{"formula": "the reaction AlCl* → Al* + Cl* on Co(0001)", "xc": "rev-vdW-DF2", "remark": "this method puts whole depositions too far uphill", "reaction energy for separately adsorbed reactants and products [eV]": 0.43}
{"formula": "the reaction Al(CH3)I* → Al(CH3)* + I* on Al-terminated θ-CuAl2(001)", "xc": "optB88-vdW//rev-vdW-DF2", "remark": "this method puts whole depositions too far uphill", "reaction energy for separately adsorbed reactants and products [eV]": 0.32}
{"formula": "clean (111) surface of copper", "case": "reaction Mo(MeCp)(CO)2(NO) → Mo(MeCp)(CO)(NO)* + CO* (Mo(MeCp)(CO)2(NO) = dicarbonyl(methylcyclopentadienyl)(nitrosyl)molybdenum), 0.88 nm² surface unit cell", "xc": "optB88-vdW//r2SCAN+rVV10", "remark": "not checked against measurements", "ΔE_r for forming the adsorbed products from the non-interacting reactants [eV]": -1.33}
{"formula": "the reaction SiHBr* → SiH* + Br* on Si-terminated C54-TiSi2(111)", "xc": "optB88-vdW//rev-vdW-DF2", "remark": "not checked against measurements", "reaction energy for separately adsorbed reactants and products [eV]": 0.12}
{"formula": "clean (110) surface of tungsten", "case": "reaction HfCp(NMe2)3 → C11H22HfN3* + H* (by C-H scission; HfCp(NMe2)3 = (cyclopentadienyl)tris(dimethylamido)hafnium) at a full inhibitor layer of aniline (bound by aniline → C6H6N* + ½ H2; 2.0 per nm²), less one molecule per cell,, 1.48 nm² surface unit cell", "xc": "r2SCAN+rVV10", "remark": "not checked against measurements", "ΔE_r for forming the adsorbed products from the non-interacting reactants [eV]": -3.94}
{"formula": "reaction Ru(chd)* → Ru* + chd* on Ru(0001)", "case": "chd: 1,3-cyclohexadiene", "xc": "rev-vdW-DF2", "remark": "this method puts whole depositions too far uphill", "reaction energy for separately adsorbed reactants and products [eV]": -0.15}
{"formula": "reaction acac* → CH3C(O)CC(CH3)O* + H* on Ru/Si-terminated CsCl-type RuSi(110)", "case": "acac: acetylacetonate", "xc": "optB88-vdW//rev-vdW-DF2", "remark": "not checked against measurements", "reaction energy for separately adsorbed reactants and products [eV]": -0.17}
{"formula": "a-Si3N4 with 4.3 NH2/nm² and 4.3 NH/nm²", "case": "reaction N-H* + MoO2Cl2 → N-MoO2Cl* + HCl at a full inhibitor layer of butyltrihydroxysilane (bound by Si(nBu)(OH)3 + NH2* → SiC4H11O3* + NH3; 3.4 per nm²), 1.16 nm² surface unit cell", "xc": "rev-vdW-DF2//r2SCAN+rVV10", "remark": "not checked against measurements; its edge-sharing tetrahedra may be unusually reactive; one patch of a glass that a learned potential made; other bonds change too; the slab has a lower form", "ΔE_r for forming the adsorbed products from the non-interacting reactants [eV]": 0.87}
{"formula": "reaction Ti(CH3CH(CH3)O)2(NH3)* → Ti(CH3CH(CH3)O)(NH3)* + CH3CH(CH3)O* on N/Ti-terminated TiN(100)", "xc": "r2SCAN+rVV10//rev-vdW-DF2", "remark": "this method puts whole depositions too far uphill", "reaction energy for separately adsorbed reactants and products [eV]": 1.49}
{"formula": "reaction RhCp(CO)* → Rh(Cp)* + CO* on Al/Rh-terminated RhAl(110)", "xc": "rev-vdW-DF2", "remark": "this method puts whole depositions too far uphill", "reaction energy for separately adsorbed reactants and products [eV]": -0.04}
{"formula": "the reaction MoCp2(NH)* + H* → MoCp(NH)* + CpH* on Mo/N-terminated β-Mo2N(001)", "xc": "RPBE//rev-vdW-DF2", "remark": "this method puts whole depositions too far uphill; the program warned about an electronic state", "reaction energy for separately adsorbed reactants and products [eV]": -1.28}
{"formula": "amorphous MoO3 with 4.1 OH per nm² (a model of molybdenum's native oxide)", "case": "reaction O-H* + Ru(chd)(CO)3 → O-Ru(CO)3(chd·H)* (Ru(chd)(CO)3 = tricarbonyl(1,3-cyclohexadiene)ruthenium), 1.46 nm² cell", "xc": "rev-vdW-DF2//r2SCAN+rVV10", "remark": "not checked against measurements; one patch of a glass that a learned potential made", "ΔE_r for forming the adsorbed products from the non-interacting reactants [eV]": -0.87}